DFT results

Nd2AuP2O (C2/m) by r2SCAN -> occupation n_5d per Nd atom 1.7, neodymium 5d band centre (filled states only, Fermi level at zero) -3.97 eV, occupation n_5d per Au atom 9.5, gold 5d band centre (filled states only, Fermi level at zero) -5.70 eV, occupation n_3p per P atom 3.8, phosphorus 3p band centre (filled states only, Fermi level at zero) -3.55 eV
Cd<sub>2</sub>La<sub>3</sub>Sb<sub>3</sub>O<sub>14</sub> (No. 166) by r2SCAN -> occupation n_5d per La atom 1.1, occupied La 5d band center relative to the valence band maximum -2.39 eV, occupation n_4f per La atom 0.2, occupied La 4f band center relative to the valence band maximum -1.34 eV, occupation n_4d per Cd atom 9.9, occupied Cd 4d band center relative to the valence band maximum -6.13 eV
Co<sub>4</sub>Pr<sub>2</sub>Ba<sub>2</sub>O<sub>11</sub> (No. 10) by r2SCAN+U -> occupation n_5p per Ba atom 5.9, barium 5p band centre (filled states only, Fermi level at zero) -11.49 eV, occupation n_5d per Pr atom 1.2, praseodymium 5d band centre (filled states only, Fermi level at zero) -3.58 eV, occupation n_3d per Co atom 7.0, cobalt 3d band centre (filled states only, Fermi level at zero) -4.39 eV
Sc2Ni (Fd-3m) by r2SCAN -> occupation n_3d per Sc atom 1.9, scandium 3d band centre (filled states only, Fermi level at zero) -1.43 eV, occupation n_3d per Ni atom 8.9, nickel 3d band centre (filled states only, Fermi level at zero) -2.01 eV
CrScN<sub>2</sub> (No. 166) by r2SCAN -> occupation n_3d per Sc atom 1.5, occupied Sc 3d band center relative to the valence band maximum -3.67 eV, occupation n_3d per Cr atom 4.3, occupied Cr 3d band center relative to the valence band maximum -2.53 eV, occupation n_2p per N atom 4.3, occupied N 2p band center relative to the valence band maximum -3.75 eV
Zn<sub>8</sub>Au<sub>3</sub>Cu (No. 69) by r2SCAN -> occupation n_3d per Cu atom 9.8, copper 3d band centre (filled states only, Fermi level at zero) -3.19 eV, occupation n_5d per Au atom 9.8, gold 5d band centre (filled states only, Fermi level at zero) -5.03 eV, occupation n_3d per Zn atom 10, zinc 3d band centre (filled states only, Fermi level at zero) -7.53 eV
Ce2FeO2S2 (C2/m) by r2SCAN -> occupation n_2p per O atom 4.8, occupied O 2p band center relative to the valence band maximum -5.20 eV, occupation n_3p per S atom 4.8, occupied S 3p band center relative to the valence band maximum -3.56 eV
Ta3Au2 (I4/mmm) by r2SCAN -> occupation n_5d per Ta atom 4.0, tantalum 5d band centre (filled states only, Fermi level at zero) -2.20 eV, occupation n_5d per Au atom 9.5, gold 5d band centre (filled states only, Fermi level at zero) -5.40 eV
Cu<sub>4</sub>Y<sub>3</sub>Ge<sub>2</sub> (No. 189) by r2SCAN -> occupation n_4d per Y atom 2.2, yttrium 4d band centre (filled states only, Fermi level at zero) -2.23 eV, occupation n_3d per Cu atom 9.7, copper 3d band centre (filled states only, Fermi level at zero) -2.89 eV, occupation n_4s per Ge atom 1.4, germanium 4s band centre (filled states only, Fermi level at zero) -8.54 eV
Mn<sub>7</sub>Hf<sub>4</sub>Ge<sub>6</sub> (No. 229) by r2SCAN -> occupation n_4p per Ge atom 3.2, germanium 4p band centre (filled states only, Fermi level at zero) -3.61 eV
VK<sub>2</sub>CsBr<sub>8</sub> (No. 10) by r2SCAN+rVV10 -> occupation n_5p per Cs atom 6.0, cesium 5p band centre (filled states only, Fermi level at zero) -7.41 eV, occupation n_3p per K atom 6.0, potassium 3p band centre (filled states only, Fermi level at zero) -12.75 eV, occupation n_3d per V atom 3.5, vanadium 3d band centre (filled states only, Fermi level at zero) -2.69 eV
CoNb<sub>3</sub>P<sub>6</sub>O<sub>24</sub> (No. 1) by r2SCAN+U -> occupation n_2p per O atom 5.0, occupied O 2p band center relative to the valence band maximum -2.96 eV
PaBa<sub>3</sub>F<sub>10</sub> (No. 63) by r2SCAN -> occupation n_2p per F atom 5.6, occupied F 2p band center relative to the valence band maximum -6.42 eV
Rb2GaPu3O12 (C2/m) by r2SCAN+U -> occupation n_6d per Pu atom 1.6, occupied Pu 6d band center relative to the valence band maximum -3.55 eV, occupation n_5f per Pu atom 4.7, occupied Pu 5f band center relative to the valence band maximum -2.07 eV, occupation n_2p per O atom 4.5, occupied O 2p band center relative to the valence band maximum -2.55 eV
CrTaGe (No. 62) by r2SCAN -> occupation n_5d per Ta atom 4.1, tantalum 5d band centre (filled states only, Fermi level at zero) -2.72 eV, occupation n_3d per Cr atom 5.1, chromium 3d band centre (filled states only, Fermi level at zero) -2.32 eV, occupation n_4s per Ge atom 1.3, germanium 4s band centre (filled states only, Fermi level at zero) -10.13 eV
Mg5(CO3)4(OH)2·4H2O (P21/c) by r2SCAN+rVV10 -> occupation n_1s per H atom 0.3, occupied H 1s band center relative to the valence band maximum -6.93 eV, occupation n_2p per C atom 1.4, occupied C 2p band center relative to the valence band maximum -5.93 eV, occupation n_2p per O atom 5.0, occupied O 2p band center relative to the valence band maximum -3.36 eV
Ca<sub>5</sub>Si<sub>7</sub> (No. 189) by r2SCAN -> occupation n_3p per Si atom 3.4, silicon 3p band centre (filled states only, Fermi level at zero) -3.25 eV
AlYbCsTe<sub>3</sub> (No. 63) by r2SCAN+rVV10 -> occupation n_5s per Te atom 1.6, tellurium 5s band centre (filled states only, Fermi level at zero) -12.10 eV, occupation n_5p per Te atom 4.6, tellurium 5p band centre (filled states only, Fermi level at zero) -3.45 eV
In<sub>3</sub>Ir<sub>2</sub>Ca (No. 63) by r2SCAN -> occupation n_5d per Ir atom 8.2, iridium 5d band centre (filled states only, Fermi level at zero) -2.48 eV, occupation n_5s per In atom 1.2, indium 5s band centre (filled states only, Fermi level at zero) -6.01 eV, occupation n_5p per In atom 2.1, indium 5p band centre (filled states only, Fermi level at zero) -3.45 eV
MgTiPdIn (P4mm) by r2SCAN -> occupation n_5p per In atom 2.7, indium 5p band centre (filled states only, Fermi level at zero) -3.13 eV
Ni<sub>2</sub>CuCaBa<sub>2</sub>F<sub>14</sub> (No. 15) by r2SCAN+U -> occupation n_2p per F atom 5.7, occupied F 2p band center relative to the valence band maximum -2.84 eV
Rb2PbBr4 (Pbam) by r2SCAN+rVV10 -> occupation n_4p per Rb atom 6.0, occupied Rb 4p band center relative to the valence band maximum -9.54 eV, occupation n_6s per Pb atom 2.0, occupied Pb 6s band center relative to the valence band maximum -6.43 eV, occupation n_6p per Pb atom 1.4, occupation n_4p per Br atom 5.6
V<sub>3</sub>ZrB<sub>4</sub> (No. 25) by r2SCAN -> occupation n_4d per Zr atom 3.1, zirconium 4d band centre (filled states only, Fermi level at zero) -2.42 eV, occupation n_3d per V atom 3.9, vanadium 3d band centre (filled states only, Fermi level at zero) -2.02 eV, occupation n_2p per B atom 2.6, boron 2p band centre (filled states only, Fermi level at zero) -4.04 eV
AlIrHf (No. 62) by r2SCAN -> occupation n_5d per Hf atom 2.9, hafnium 5d band centre (filled states only, Fermi level at zero) -3.09 eV, occupation n_5d per Ir atom 8.1, iridium 5d band centre (filled states only, Fermi level at zero) -3.49 eV, occupation n_3p per Al atom 2.3, aluminum 3p band centre (filled states only, Fermi level at zero) -3.81 eV